{"compound": "amorphous Ga-Zn-O with Ga:Zn = 5:1", "system": "O atom (bonded to 3 Ga; 3.27 Å from the defect) at an O vacancy holding one H (charge -1; as H on metal; the missing O was bonded to 2 Ga and 2 Zn; nearest metals Zn at 1.6 Å, Ga at 1.8 Å, Ga at 2.1 Å, Zn at 2.2 Å and Ga at 3.2 Å)", "method": "r2SCAN meta-GGA", "remark": "such values missed their lab check; a learned potential made the glass; metals trap two of the electrons", "oxygen-17 quadrupolar coupling C_Q [MHz]": -5.54, "η (EFG)": 0.73}
{"compound": "amorphous In-Ga-O with In:Ga = 1:2", "system": "O atom (bonded to 1 In and 2 Ga; 2.66 Å from the defect) at an O vacancy (charge +2; the missing O was bonded to 3 Ga; nearest metals Ga at 2.1 Å, Ga at 2.4 Å, Ga at 2.5 Å, In at 3.2 Å and Ga at 3.3 Å)", "method": "LAK on r2SCAN geometries", "remark": "such values missed their lab check; a learned potential made the glass", "oxygen-17 quadrupolar coupling C_Q [MHz]": 5.04}